Compound & Theory & Smallest distance between two Ir atoms [angstrom] \\
\hline
Σ59 (7-13)[11-2] symmetric tilt grain boundary in fcc Ir & DFT (r2SCAN) & 2.48 \\